Calculated properties

## MnNb3Se6 (P6322, No. 182), Se-site I, 1 out of 24
HSE06 results
near-Fermi-level density of states (DOS, window half-width ≈ 0.4 eV): 0.269 states/eV per atom
spin polarisation near the Fermi level: 35.59 %
M_tot per cell: 18.02 μB
maximum site-projected spin moment: 4.504 μB

## VNi3 (Pmmn)
PBEsol results
min. optical phonon freq. at Γ (imag. as negative): 152.9 cm^-1

## HfMgAs2 (R-3m, No. 166)
PBEsol results
a: 3.805 Å
c-axis length: 19.19 Å
D_calc: 7.300 g/cm^3
average nearest-neighbor distance: 2.708 Å
shortest interatomic distance: 2.698 Å

## BaRh3Ge2 (P6/mmm), Y substituting for Ba, 1 in 6
PBEsol results
substitution energy E_sub: -0.64 eV